DFT results

Formula  Symmetry  System  Method  Remark  Result
CuSe2  P63/mmc  (0001) surface, 9.7 Å film  DFT (r2SCAN)  -  N(E) within ~0.2 eV of E_F 0.962 states/eV per atom
CsRbInBiI6  F-43m, No. 216  -  r2SCAN-L  doubtful: the cell and its end members may not have kept one structure  mixing energy relative to Cs2InBiI6 and Rb2InBiI6 in the Fm-3m structure 0.058 meV per atom
K2HSBr  P21/m  (010) surface, 12.0 Å film  mBEEF  -  electron affinity 1.53 eV
Ta8Al  I4/mmm, No. 139  neutral V_{Ta} (next to 1 Al and 13 Ta), calculated in a cell of 27 atoms  v2-sregTM  -  N(E) within ~0.4 eV of E_F 0.964 states/eV per atom
YTiNbIr2  I-4m2, No. 119  Pt_{Ir}, on 1 of 10 sublattice sites  BEEF-vdW  -  N(E) within ~0.4 eV of E_F 0.699 states/eV per atom
USb2O6  C2/m  sheet, 1 layer  r2SCAN+D3(BJ)  -  m_h* (harmonic average over directions) 2.159 m_0
ordered In0.4Al0.6P(1 0 0) surface  C2, No. 5  17.8 Å slab  DFT (PBEsol)  -  ionisation energy 4.77 eV
La2ScAg  P4mm, No. 99  neutral Ag_{Sc}, 32-atom simulation cell, with respect to the elemental phases  MACE-MPA-0 (machine-learned potential)  -  formation energy 0.18 eV